Simulation summary

## CdSnO3 (space group Pnma), +2.25% uniaxial strain along [010]
r²SCAN results
orientationally averaged effective hole mass (harmonic average): 2.150 m₀
strain energy: 3.886 meV atom⁻¹
σ (uniaxial, tension positive): 4.701 GPa

## HfZrTi2O8 (space group Cmm2), +0.5% uniaxial strain along [100]
r²SCAN results
orientationally averaged effective hole mass (harmonic average): 2.432 m₀
strain energy: 0.361 meV atom⁻¹
σ (uniaxial, tension positive): 1.978 GPa

## Mg3Zn2Cd3S8 (space group Pm)
LDA results
orientationally averaged effective hole mass (harmonic average): 0.474 m₀

## rhombohedral Sc2O3 (space group R-3c)
WC results
remark: doubtful
orientationally averaged effective hole mass (harmonic average): 1.530 m₀

## orthorhombic Sr2LaTaO6 (space group Pmm2)
PBEsol results
remark: doubtful
orientationally averaged effective hole mass (harmonic average): 2.696 m₀

## MoSTe (space group R3m)
PBE+D3(BJ) results
orientationally averaged effective hole mass (harmonic average): 0.856 m₀

## Pb2SnTiO6 (space group Amm2)
PBE results
remark: doubtful
orientationally averaged effective hole mass (harmonic average): 0.705 m₀

## defect chalcopyrite CdAl2S4 (space group I-4), +2.4% biaxial strain in the (110) plane, other dimensions held
PBEsol results
remark: doubtful
orientationally averaged effective hole mass (harmonic average): 1.466 m₀

## LaLuO3 (space group Pnma)
r²SCAN results
orientationally averaged effective hole mass (harmonic average): 1.175 m₀

## tetragonal ScInN2 (space group P4/mmm), uniaxial strain ε = +1% along [110]
r²SCAN results
remark: doubtful
orientationally averaged effective hole mass (harmonic average): 0.593 m₀

## rhombohedral MoAsF (space group R3m), uniaxial ε_[1-100] = +2.25%, ε⊥ = 0
rVV10 results
remark: doubtful
orientationally averaged effective hole mass (harmonic average): 1.923 m₀

## Pb2Sn2SeSTe2 (space group Pm), +1% biaxial strain in the (001) plane
PBE results
remark: doubtful: the gap is so narrow that the bands may be inverted
orientationally averaged effective hole mass (harmonic average): 0.115 m₀

## Mg2Zn2STe3 (space group Pmm2)
r²SCAN results
orientationally averaged effective hole mass (harmonic average): 0.504 m₀

## triclinic Hf3ZrO8 (space group P1)
PBE results
orientationally averaged effective hole mass (harmonic average): 1.919 m₀
Hill-averaged shear modulus GH: 102.2 GPa
Young's modulus (Voigt–Reuss–Hill average): 260.6 GPa
isotropic Poisson ratio (VRH): 0.275
polycrystalline longitudinal sound velocity: 6.011 km/s

## YAl5N6 (space group P-3m1)
r²SCAN results
orientationally averaged effective hole mass (harmonic average): 0.492 m₀

## trigonal Zn2PI (space group P3m1)
PBE+D3(BJ) results
orientationally averaged effective hole mass (harmonic average): 0.252 m₀
Hill-averaged shear modulus GH: 13.71 GPa
Young's modulus (Voigt–Reuss–Hill average): 36.36 GPa
single-crystal elastic constant C11: 95.37 GPa
single-crystal elastic constant C12: 38.95 GPa